Computed values

At the r²SCAN+rVV10 level, La2NiAu2 (space group No. 12) (remark: doubtful: it includes the strain energy of another functional's geometry) shows a formation enthalpy of -0.7 eV per atom.
At the HISS level, Mo2W6Cr (space group No. 71) shows a density of electronic states g(E) within roughly 0.4 eV on either side of the Fermi level of 0.327 states/eV per atom.
According to DFT-PBEsol, the Pd_Hf⁰ defect (14-fold site) in Hf2Pd (space group No. 227) (24-atom cell, Hf-rich) has an E_form of 0.8 eV.
At the Stillinger-Weber (force field) level, Cd5SSeTe3 (space group No. 8) shows a minimum optical phonon frequency ω_min at the Γ point (imaginary modes negative) of 50.10 cm^-1.